Computed values

formula & space group & theory & mean atomic volume [A^3/atom] \\
\hline
PbCo2F8 & I-42m & r2SCAN+U & 13 \\